Cu substituting for Zn in MgZnO2 in R-3m (under +1% of biaxial strain in the (0001) plane ({111} on the underlying cubic axes), 1 in 7) was studied in PBEsol+U, where its net spin magnetisation per cell equals 1 μ_B and its largest local spin magnetic moment μ$_{spin}$ equals 0.555 μ_B.
Within DFT (PBEsol), the α-NaFeO2-type potassium bismuth sulfide(11$\bar{2}$0) surface (6.1 Å film) is found to have a surface energy per unit area of 0.6 J/m^2.
The C$_\text{Si}^{×}$ defect (site 4 of 6) in triclinic Si$_{2}$GeC in No. 1 (36-atom cell, from the pure elements) was studied in MS2 (remark: doubtful: it includes the strain energy of another functional's geometry), where its formation energy E$_{f}$ equals 3.1 eV.
orthorhombic TaW in No. 65 was studied in DFT (PBE), where its electronic density of states near the Fermi level (within about 0.2 eV) equals 0.769 states/eV per atom and its average band velocity magnitude at E$_{F}$ equals 6.219 10⁵ m/s.
Se substituting for Br in Th2N2BrCl in P21/m (1 in 4) was studied in r2SCAN meta-GGA, where its lattice constant a equals 7.308 Å, its b-axis length equals 4.092 Å, its unit cell dimension c equals 8.190 Å, its ⟨d$_{NN}$⟩ (dopant site, 18-fold coordination) equals 3.547 Å and its ΔV/V (per-atom volumes) equals -0.819 %.
Within r²SCAN+rVV10, the tetragonal SrPd$_{2}$BiP(110) surface in No. 107 (4.4 Å film) (remark: doubtful: it includes the strain energy of another functional's geometry) is found to have a surface energy per unit area of 0.8 J/m^2.
A neutral Ge vacancy (site 2 of 3) in Ge3Si5 in P3m1 (32-atom cell, Si-rich) was studied in DFT (PBE) (remark: doubtful: it includes the strain energy of another functional's geometry), where its formation energy E$_{f}$ equals 3.1 eV.
Within DFT (PBE), the tetragonal Li$_{2}$AgSn$_{2}$(001) surface in No. 141 (19.8 Å film) (remark: doubtful: it includes the strain energy of another functional's geometry) is found to have a surface energy per unit area of 1.0 J/m^2.
The (001) surface of rock-salt TiN in Fm-3m (8.4 Å film) was studied in DFT-LDA, where its electronic density of states near the Fermi level (within about 0.2 eV) equals 0.508 states/eV per atom.
Within HSE06 hybrid DFT, the (110) surface of galena (PbS) in Fm-3m (12.5 Å film) is found to have a valence band maximum below the vacuum level of 4.9 eV. Measurements on PbS (Fm-3m) find an ionisation energy of 5 eV (photoemission threshold).
Within HSE06@PBE, the orthorhombic CdBiS$_{2}$Cl(001) surface in No. 62 (18.8 Å film) is found to have a theoretical VBM–CBM gap of 1.9 eV.
hexagonal MoIr in No. 187 was studied in PW91, where its electronic density of states near the Fermi level (within about 0.2 eV) equals 0.769 states/eV per atom and its average band velocity magnitude at E$_{F}$ equals 5.868 10⁵ m/s.